Computed values

Compound; System; Method; Nitrogen–rhodium–nitrogen angle [°]
gaseous Rh(iPr-amd)(C2H4)⁺; doublet, cation of: (N,N'-diisopropylacetamidinato)(ethylene)rhodium; ωB97X-D3(BJ); 66